Crystal & Space group & System & Functional & Remark & Result \\
\hline
Ti2NbN3 & I4/mmm, No. 139 & niobium-site bismuth (BiNb), 1 of 5 replaced & vdW-DF-cx & - & N(E) within ~0.4 eV of E_F 0.441 states/eV per atom \\
LaNiZn & P31m, No. 157 & - & SCAN & - & N(E) within ~0.4 eV of E_F 0.649 states/eV per atom \\
TiNbCo4 & F-43m, No. 216 & neutral niobium vacancy (VNb), 24-atom host supercell & DFT-r2SCAN & doubtful & N(E) within ~0.4 eV of E_F 1.137 states/eV per atom; spin polarisation of the electronic states near the Fermi level -25.55 %; cell spin magnetic moment 19.32 μB; largest local spin magnetic moment μ_spin 1.642 μB \\
TiVC2 & P4/mmm, No. 123 & titanium-site manganese (Mn_{Ti}), 1 of 8 replaced & DFT-r2SCAN & - & N(E) within ~0.4 eV of E_F 0.395 states/eV per atom; spin polarisation of the electronic states near the Fermi level 2.71 %; cell spin magnetic moment 2.686 μB; largest local spin magnetic moment μ_spin 2.279 μB \\